First-principles data

According to PBEsol on r2SCAN geometries, Sb diffusion via vacancies in Al3Nb (I4/mmm, no. 139) (replacing aluminum, with an aluminum-site vacancy as its partner) (remark: not checked against measurements) has a solute-vacancy binding energy (positive if they attract) of 0.75 eV. At the optB86b-vdW on r2SCAN geometries level, Ir diffusion via vacancies in CTa2 (P-3m1, no. 164) (replacing tantalum, with a tantalum-site vacancy as its partner) (remark: not checked against measurements; the host rearranges differently round the pair and the lone vacancy) shows a solute-vacancy binding energy (positive if they attract) of 0.76 eV. At the RPBE on r2SCAN geometries level, Ru migration by the vacancy mechanism in ScAl (Pm-3m) (starting from Ru on Sc's site and a vacancy of Sc, whose lowest pair has Ru moved to Al's site) (remark: not checked against measurements; may not be converged with the cell's size; the host rearranges differently round the pair and the lone vacancy) shows a solute-vacancy binding energy (positive if they attract) of 0.18 eV. According to PBEsol on r2SCAN geometries, La diffusion via vacancies in Al3Ru2 (I4/mmm, no. 139) (replacing ruthenium, with a ruthenium-site vacancy as its partner) (remark: not checked against measurements) has a solute-vacancy binding energy (positive if they attract) of 1.58 eV. At the DFT-r2SCAN level, vanadium diffusion via vacancies in SiTi (Pnma, no. 62) (replacing titanium, paired with a titanium vacancy, with b < c < a) (remark: not checked against measurements) shows a solute-vacancy binding energy (positive if they attract) of 0.16 eV. At the optB86b-vdW on r2SCAN geometries level, Pt migration by the vacancy mechanism in IrSi (Pnma) (on Si's site, paired with a vacancy of Si, axes b < a < c) (remark: not checked against measurements) shows a solute-vacancy binding energy (positive if they attract) of 0.45 eV. At the DFT-r2SCAN level, Hf diffusion via vacancies in CNTi2 (I4_1/amd, no. 141) (ordered-alloy cell, substitutional defect at Ti as a complex with a Ti monovacancy) (remark: not checked against measurements) shows a solute-vacancy binding energy (positive if they attract) of 0.15 eV.